First-principles data

* CoIrGeO$_6$ (No. 162): r²SCAN ρ 8.222 g/cm3, mean nearest-neighbour (NN) spacing 1.916 Å, unit-cell edge length a 4.807 Å, lattice constant c 8.473 Å, average nearest-neighbor distance around Ge (CN = 6) 1.925 Å
* Au$_2$Nb$_3$Ta (No. 74): r²SCAN ρ 13.30 g/cm3, mean nearest-neighbour (NN) spacing 2.828 Å, unit-cell edge length a 4.763 Å, b-axis length 4.764 Å, lattice constant c 18.79 Å, average nearest-neighbor distance around Nb (CN = 14) 3.048 Å
* Pd$_2$CoFe$_2$Ni$_2$ (No. 6): GGA-PBEsol ρ 9.848 g/cm3, mean nearest-neighbour (NN) spacing 2.479 Å, unit-cell edge length a 4.462 Å, b-axis length 2.594 Å, lattice constant c 14.69 Å, lattice angle β of the conventional cell 96.64 deg
* Hf6Ti6AlIn3 (Fmm2): r²SCAN ρ 9.139 g/cm3, mean nearest-neighbour (NN) spacing 2.906 Å, unit-cell edge length a 9.813 Å, b-axis length 11.78 Å, lattice constant c 10.87 Å, average nearest-neighbor distance around Al (CN = 12) 2.993 Å
* Hf3ZrTa2W2Si4 (Pm): r²SCAN ρ 11.93 g/cm3, mean nearest-neighbour (NN) spacing 2.612 Å, unit-cell edge length a 6.940 Å, b-axis length 3.544 Å, lattice constant c 8.311 Å, lattice angle β of the conventional cell 90.03 deg
* Sc$_2$AgLiSe$_4$ (No. 82): GGA-PBEsol ρ 4.134 g/cm3, mean nearest-neighbour (NN) spacing 2.560 Å, unit-cell edge length a 5.933 Å, lattice constant c 11.88 Å, average nearest-neighbor distance around Sc (CN = 4) 2.555 Å
* VNbTi$_4$Si$_4$ (No. 83): r²SCAN ρ 4.979 g/cm3, mean nearest-neighbour (NN) spacing 2.481 Å, unit-cell edge length a 6.582 Å, lattice constant c 3.446 Å, average nearest-neighbor distance around Nb (CN = 4) 2.627 Å, average nearest-neighbor distance around V (CN = 4) 2.557 Å
* Cu4Pd2Co8NiPt (I4/mmm): r²SCAN ρ 10.35 g/cm3, mean nearest-neighbour (NN) spacing 2.473 Å, unit-cell edge length a 5.000 Å, lattice constant c 15.30 Å, average nearest-neighbor distance around Ni (CN = 12) 2.531 Å, average nearest-neighbor distance around Pt (CN = 12) 2.566 Å
* Ga$_2$AlNi$_3$Gd$_3$ (No. 38): GGA-PBEsol ρ 8.570 g/cm3, mean nearest-neighbour (NN) spacing 2.653 Å, unit-cell edge length a 3.867 Å, b-axis length 11.91 Å, lattice constant c 6.850 Å, average nearest-neighbor distance around Al (CN = 12) 2.901 Å
* Cd$_4$Pd$_4$Sr$_5$Ba (No. 5): r²SCAN ρ 5.797 g/cm3, mean nearest-neighbour (NN) spacing 2.995 Å, unit-cell edge length a 6.344 Å, b-axis length 20.64 Å, lattice constant c 6.347 Å, lattice angle β of the conventional cell 90.54 deg
* Al₂SeSTe (Cc, monoclinic): r²SCAN ρ 3.567 g/cm3, unit-cell edge length a 10.22 Å, b-axis length 10.17 Å, lattice angle β of the conventional cell 133.2 deg, average nearest-neighbor distance around Al (CN = 4) 2.418 Å
* ZrTe$_2$S (No. 11): r2SCAN+D3(BJ) ρ 6.098 g/cm3, mean nearest-neighbour (NN) spacing 2.713 Å, unit-cell edge length a 5.445 Å, b-axis length 3.830 Å, lattice constant c 10.08 Å, lattice angle β of the conventional cell 101.3 deg
* Ba4Al4P4ON (Cmmm): r²SCAN ρ 3.925 g/cm3, mean nearest-neighbour (NN) spacing 2.457 Å, unit-cell edge length a 5.670 Å, b-axis length 21.35 Å, lattice constant c 5.670 Å, average nearest-neighbor distance around O (CN = 4) 2.056 Å
* Bi$_4$Sb$_2$Se$_4$S$_2$Te$_3$ (No. 2): HSE06+D3 ρ 6.845 g/cm3, mean nearest-neighbour (NN) spacing 2.782 Å, unit-cell edge length a 7.179 Å, b-axis length 7.185 Å, lattice constant c 10.25 Å, average nearest-neighbor distance around Bi (CN = 6) 3.017 Å
* PtPd$_7$W$_2$Mo$_2$ (No. 25): r²SCAN ρ 13.91 g/cm3, mean nearest-neighbour (NN) spacing 2.727 Å, unit-cell edge length a 2.757 Å, b-axis length 3.944 Å, lattice constant c 16.47 Å, average nearest-neighbor distance around Pt (CN = 12) 2.769 Å
* Al$_3$Ga$_2$InSbP$_5$ (No. 146): r²SCAN ρ 3.758 g/cm3, mean nearest-neighbour (NN) spacing 2.403 Å, unit-cell edge length a 6.896 Å, lattice constant c 19.70 Å, average nearest-neighbor distance around Sb (CN = 4) 2.609 Å, average nearest-neighbor distance around P (CN = 4) 2.418 Å